Simulation summary

When In2B2PAs3 [Cm] is calculated with HSE, the mean electron effective mass is 0.25 m_e.
When LuIrSn [P-62m] is calculated with r²SCAN, the volume is 20.2 Å³/atom.
When substitutional silver on the zinc site (Ag_Zn) (site 1 of 3) in TiNi3Zn2 [P-3m1] (1 out of 12) is calculated with r2SCAN+rVV10, the density of states within about 0.4 eV of the Fermi level is 0.654 states/eV per atom.
When the Au3AgIn5 (100) surface [I-4m2] (slab thickness = 9.2 Å) is calculated with GGA-PBEsol, the surface energy is 0.73 J/m2.
We ran MACE-MPA-0 (machine-learned potential) on Y2CN2O2 [P-3m1] and found that its formation energy is -2.29 eV/atom.
When substitutional zirconium on the titanium site (Zr_Ti) (site 2 of 3) in HfTi6SiC4 [P-6m2] (1 out of 24) is calculated with HSE, the substitution energy is 0.29 eV.
When the BiAs3Se6 (010) surface [P2_1/m] (slab thickness = 5.7 Å) is calculated with PET-OMAD-S (machine-learned potential), the surface energy is 0.42 J/m2.
We ran LDA on substitutional antimony on the germanium site (Sb_Ge) (4-fold site) in MgGe2O5 [C2/c] (1 out of 8) and found that its net spin moment of the cell is 0.922 μB and its largest spin moment on one atom is 0.180 μB.
We ran r²SCAN on the Rb2CdSbH (010) surface [P2_1/m] (slab thickness = 7.1 Å) and found that its surface energy is 0.31 J/m2.
When substitutional carbon on the nitrogen site (C_N) (site 1 of 4) in ordered Ta0.375Nb0.625N [P-6m2] (doped with 4.17% carbon) is calculated with LAK, the density of states within about 0.4 eV of the Fermi level is 0.202 states/eV per atom.
When TaMn2Co3 [Cmmm] is calculated with GGA-PBEsol, the density of states within about 0.4 eV of the Fermi level is 0.620 states/eV per atom, the spin polarisation near the Fermi level is 26.56 %, the shear modulus (Hill average) is 96.60 GPa, the Young's modulus (Hill average) is 251.0 GPa, the largest spin moment on one atom is 3.166 μB and the Poisson's ratio (Hill average) is 0.299.
We ran GGA-PBEsol on substitutional tellurium on the iodine site (Te_I) (site 1 of 2) in NaTl2BiI6 [R3] (1 out of 18) and found that its net spin moment of the cell is 1 μB and its largest spin moment on one atom is 0.315 μB.